DFT results

Calculations on a surface Cu atom (bonded to O, and to Cl of the adsorbate; 0.7 Å below the adsorbate-free surface's top heavy atom; Cu-O 1.85 Å, Cu-adsorbate Cl 2.10 Å) beside reacted Si(nPr)Cl3 (split into C3H7Cl2Si (on Cu and O) and Cl (on Cu)) on clean Cu2O(111) (coverage 0.81 per nm²) with r2SCAN ΔSCF on r2SCAN+rVV10 geometries (remark: its lab check passed, but had no case like this; another termination may be more stable; the surface is metastable, as it has a lower form; includes a rearrangement of the slab; other products may be lower; less sure for a transition metal in a compound) yield a Cu 2p3/2 binding energy shift relative to the substrate peak of 0.30 eV, an initial-state component of the Cu 2p3/2 binding energy shift with respect to the substrate line of 0.12 eV and a final-state term of ΔEB(Cu 2p3/2) relative to the substrate peak of 0.18 eV.